- La-substituted polar orthorhombic Hf0.75Zr0.25O2 with La on 12.5% of cation sites and 3.12% of the O sites vacant to compensate it, stress-free, one quasi-random Hf21Zr7La4O62 cell, uniform polarization reversal with the polar and spacer layers swapping roles: r²SCAN+rVV10 (remark: not checked against measurements) relative energy of the reversed state (initial state = 0, dopants not redistributed) 87.1 meV per formula unit, ½ΔP on switching, c-axis component 40.7 μC/cm2
- polar orthorhombic (Pca21) HfO2 with Y on 3.12% of the cation sites and P on 3.12% of the cation sites, stress-free, one quasi-random Hf30YPO64 cell, uniform polarization reversal through the tetragonal structure: DFT (LDA) (remark: not checked against measurements) relative energy of the reversed state (initial state = 0, dopants not redistributed) -1.9 meV per formula unit, ½ΔP on switching, c-axis component 50.0 μC/cm2